Calculations on BrCl5K2Mn (#107) with r2SCAN+rVV10 yield a net magnetic moment μ of 0.33 μB/atom.
Calculations on Al5AsSb4 (#160) (at 3 GPa) with r²SCAN yield a volume of 26.8 Å³ per atom.
With PET-OMAD-S+D3(BJ) (machine-learned potential), we obtain for O6SeTe (#148) (+1.2% strain applied along the [0001] axis) a strain energy of 0.895 meV per atom and a σ_uniaxial (tensile > 0) of 2.230 GPa.
Calculations on HfS3 (#11) (+4.5% [010] uniaxial strain, lateral dimensions fixed) with r2SCAN+D3(BJ) yield a computed energy band gap of 1.60 eV. In the lab, unstrained HfS3 (ZrSe3 type, P21/m) shows an optical gap of 2.8 eV (optical absorption).
Calculations on CrPt6V2W3 (#12) with r²SCAN (remark: not the ground state; doubtful) yield a volume of 14.8 Å³ per atom.
With PET-OMat-S+D3(BJ) (machine-learned potential), we obtain for GaPSe4 (P-42c) (remark: doubtful: it relaxed to a cell whose proportions differ from the given one's by over 8%) a volume of 27.0 Å³ per atom.
Calculations on Ir2Cu2Pd (R-3m) with r²SCAN yield an a-axis length of 2.700 Å, a lattice constant c of 31.94 Å, a theoretical density of 15.27 g/cc and a mean nearest-neighbour (NN) spacing of 2.629 Å.
With DFT-LDA, we obtain for AlGa3NP3 (#25) a CBM effective mass of 0.16 m0.
With PET-OMat-S (machine-learned potential), we obtain for Ge2MgPb2S5 (#160) a softest optical mode frequency at q = 0 (negative if unstable) of -60.60 cm-1.
Calculations on MgSnZr2 (#139) with r2SCAN+SOC yield a ΔH_f of -0.37 eV atom⁻¹.
With r²SCAN, we obtain for MgPb3Se4 (#123) a softest optical mode frequency at q = 0 (negative if unstable) of -97.43 cm-1.
With PET-MAD-S 1.6 (machine-learned potential), we obtain for Mo5W3 (#99) (remark: without LO-TO splitting) a maximum zone-center phonon frequency (no LO-TO splitting) of 229 cm-1.
Calculations on Mg2N4SiSn (#121) (-4.5% strain applied along the [100] axis) with r2SCAN+D3(BJ) (remark: without LO-TO splitting) yield a maximum zone-center phonon frequency (no LO-TO splitting) of 803 cm-1.
Calculations on BaGaAlSe4 (P4/nbm) (+0.75% biaxial strain in the (001) plane) with GGA-PBEsol (remark: without LO-TO splitting) yield a maximum zone-center phonon frequency (no LO-TO splitting) of 391 cm-1.
With GFN1-xTB (tight binding), we obtain for epsilon-NTi2 (-1% (110) biaxial strain) a strain energy of 1.429 meV per atom and a half-trace of the in-plane stress tensor (compression negative) of -1.969 GPa.
With TASK, we obtain for NbS2Se2Sn (#187) (at 1.5 GPa) a computed energy band gap of 0.00 eV.
With OFR2, we obtain for In2GaNSb2 (P3m1) (+3% biaxial strain in the (11-20) plane, other dimensions held) a DOS near E_F (about ±0.2 eV) of 0.219 states/eV per atom.
Calculations on BaO3Pd (#12) with MACE-MPA-0 (machine-learned potential) (remark: without LO-TO splitting) yield a maximum zone-center phonon frequency (no LO-TO splitting) of 536 cm-1.
Calculations on BrO4Y3 (#123) with r²SCAN yield a hole conductivity effective mass (directional harmonic mean) of 1.190 m0.
With PBEsol+DMFT, we obtain for PbSbTi2Zr2 (#107) a computed energy band gap of 0.00 eV.
With GFN1-xTB (tight binding), we obtain for As2Ga5P2Sb (#44) a volume of 24.3 Å³ per atom.
Calculations on B2NP (#115) with GGA-PBEsol yield a polycrystalline shear modulus in the Voigt-Reuss-Hill approximation of 214.5 GPa, an E_Hill of 491.7 GPa, an elastic tensor component C11 of 515.7 GPa, an elastic tensor component C12 of 39.74 GPa and an elastic tensor component C13 of 118.2 GPa.
Calculations on AlHfZn (#107) with PET-OMat-S (machine-learned potential) yield a polycrystalline shear modulus in the Voigt-Reuss-Hill approximation of 42.80 GPa, an E_Hill of 111.5 GPa, an elastic tensor component C11 of 142.5 GPa, an elastic tensor component C12 of 76.46 GPa, an elastic tensor component C13 of 74.72 GPa and an elastic tensor component C33 of 116.9 GPa.
Calculations on Mg2STe3Zn2 (#25) with r²SCAN (remark: without LO-TO splitting) yield a maximum zone-center phonon frequency (no LO-TO splitting) of 339 cm-1.